r²SCAN+rVV10 predicts that the added Ga atom (originally bonded to 6 F) carrying 1 NMe2 (the surface has 1 F fewer) on GaF₃(011̄2) with an extra GaF₃ formula unit (in-plane supercell area: 2.01 nm2) (remark: a state may be metastable) has a Ga Bader charge of 2.06 e, a total ligand charge from Bader analysis of -0.36 e, a Δz(Ga), outward positive of 0.03 Å, a shortest bond distance from the Ga atom to the surface of 1.95 Å and a remaining surface coordination of the Ga atom, ligands excluded of 3.
r²SCAN+rVV10 gives Ga on Al's site in Al2SbAs [P-4m2] (an ordered alloy) a net atomic charge of Ga from Bader analysis, defect charge state 0 of 0.59 e.